C interstitial at SiO₂/4H-SiC interfaces on the two polar faces, 4.5 Å from the C-face 4H-SiC (000-1) interface (interface 2) into the amorphous SiO₂, (1 O + 1 Si) bonded at q = +2, (1 O + 2 Si) bonded at q = -2; HSE06 hybrid DFT (remark: one site in one model; includes a wider rearrangement of the stack; not converged with the cell's size; this method missed its lab check); effective correlation energy U (charge +1): 0.53 eV